Simulation summary

When Y on Ba's site in rhombohedral BaTiO3 in R3m is calculated with HSE06 (remark: not converged with the cell's size; the host's gap is unsure; this method missed its lab check), the transition level above valence band (+1/0) is 3.57 eV and the transition level below conduction band (+1/0) is 0.59 eV.
When titanium at an interstitial site in wurtzite beryllium oxide in P6_3mc is calculated with DD-RSH-CAM (remark: a lower state may be missing; less sure for a partly filled d or f shell; the host's gap may be too wide; the guest may have taken a host atom's site; this method missed its lab check), the transition level above valence band (+4/+3) is 3.27 eV, the transition level below conduction band (+4/+3) is 8.39 eV, the transition level above valence band (+3/+2) is 5.08 eV, the transition level below conduction band (+3/+2) is 6.58 eV, the transition level above valence band (0/-3) is 9.50 eV and the transition level below conduction band (0/-3) is 2.16 eV.
We ran r2SCAN on substitutional lithium in cubic diamond (carbon) (net spin 1 μB at charge -2 and 0 μB at charge -3) (remark: an unsure charge correction; this method missed its lab check) and found that its transition level above valence band (-2/-3) is 3.83 eV and its transition level below conduction band (-2/-3) is 0.53 eV.
We ran HISS on a silicon-site vacancy in zircon-type ZrSiO4 (net spin 1 μB at charge -3 and 0 μB at charge -4) (remark: one charge is never the lowest (negative U); this method missed its lab check) and found that its transition level above valence band (-3/-4) is 3.53 eV and its transition level below conduction band (-3/-4) is 3.89 eV.
We ran HISS on a substitutional technetium impurity at the indium site in bixbyite indium oxide (on the In site with 6 O neighbours at a mean 2.19 Å, net spin 1 μB at charge +3 and 2 μB at charge +2) (remark: this method missed its lab check) and found that its transition level above valence band (+3/+2) is 0.97 eV and its transition level below conduction band (+3/+2) is 2.57 eV.
We ran HSE06 on substitutional N on the O site in amorphous In-Ga-O (In:Ga = 1:5) (at an O site originally bonded to Ga at 1.86 Å, Ga at 1.89 Å, In at 2.08 Å) (remark: a learned potential made the glass; not checked against measurements, and a related check on crystals missed; one site in one model; includes a lasting rearrangement of the glass) and found that its transition level above valence band (+1/-1) is 1.63 eV.
We ran r2SCAN+rVV10 on an adatom of Pt on free-standing monolayer 1T-HfSe2 (remark: depends on the cell's size; such values missed their lab check) and found that its transition level above valence band (-1/-2) is 1.35 eV, its transition level below conduction band (-1/-2) is -0.40 eV and its transition level relative to the vacuum level (-1/-2) is -4.55 eV.
We ran r2SCAN+rVV10 with HSE06 band edges on a substitutional silicon impurity at the antimony site in BiSbTe3 in P2/m (an ordered alloy) (remark: an unsure finite-size correction; spin-orbit coupling matters here, and is left out; a charge may not be stable; this method missed its lab check) and found that its transition level above valence band (+1/-1) is 0.10 eV and its transition level below conduction band (+1/-1) is 0.50 eV.
When the fluorine–chlorine complex (F_{i}–Cl_{C}) in 4H-silicon carbide (on the quasi-cubic site of C, net spin 0 μB at charge +2 and 1 μB at charge +1) is calculated with HISS (remark: this method missed its lab check), the transition level above valence band (+2/+1) is 2.66 eV and the transition level below conduction band (+2/+1) is 1.02 eV.
We ran HSE06 on interstitial Ta in Al4Sb3As in P-43m (an ordered alloy) (remark: a lower state may be missing; spin-orbit coupling matters here, and is left out; less sure for a partly filled d or f shell; this method missed its lab check) and found that its transition level above valence band (+2/+1) is 0.81 eV, its transition level below conduction band (+2/+1) is 0.62 eV, its transition level above valence band (+1/0) is 1.20 eV and its transition level below conduction band (+1/0) is 0.22 eV.
When the lithium–iron complex (Li_{i}–Fe_{Ga}) in wurtzite gallium nitride (in its lowest form at each charge) is calculated with r2SCAN (remark: not checked against measurements), the transition level above valence band (+1/0) is 1.71 eV, the pressure coefficient of the transition level's height above the valence band (+1/0) is 5 meV/GPa and the pressure coefficient of the transition level's depth below the conduction band (+1/0) is 31 meV/GPa.
When nitrogen at an interstitial site in cristobalite-like germanium diselenide in I-42d is calculated with DD-RSH-CAM (remark: a lower state may be missing; a charge may not be stable; this method missed its lab check), the transition level above valence band (-1/-2) is 2.72 eV and the transition level below conduction band (-1/-2) is 0.13 eV.
When the carbon–aluminum complex (C_{Si}–Al_{Si}) in β-silicon nitride (in its lowest form at each charge) is calculated with DD-r2SCAN (remark: its two charges lie on unlike sites or axes; not checked against measurements), the transition level above valence band (0/-1) is 1.93 eV, the pressure coefficient of the transition level's height above the valence band (0/-1) is -38 meV/GPa and the pressure coefficient of the transition level's depth below the conduction band (0/-1) is 52 meV/GPa.
When manganese at an interstitial site in c-boron nitride is calculated with G0W0@r2SCAN + r2SCAN relaxation energies (remark: a lower state may be missing; less sure for a partly filled d or f shell; a charge may not be stable; the host's gap may be too narrow; not converged with the cell's size; not checked against measurements), the transition level above valence band (+1/0) is 5.22 eV and the transition level above valence band (0/-1) is 5.40 eV.
We ran r2SCAN on the vacancy–tellurium complex (V_{Al}–Te_{As}) in zincblende aluminum arsenide (in its lowest form at each charge) (remark: the spin is unsure; not checked against measurements) and found that its transition level above valence band (0/-1) is 0.58 eV, its pressure coefficient of the transition level's height above the valence band (0/-1) is -12 meV/GPa and its pressure coefficient of the transition level's depth below the conduction band (0/-1) is -7 meV/GPa.
We ran r2SCAN on Ga on Al's site next to a vacancy of O in α-Al2O3 in R-3c (in its lowest form at each charge) (remark: not checked against measurements) and found that its transition level above valence band (0/-1) is 6.33 eV, its pressure coefficient of the transition level's height above the valence band (0/-1) is 30 meV/GPa and its pressure coefficient of the transition level's depth below the conduction band (0/-1) is 20 meV/GPa.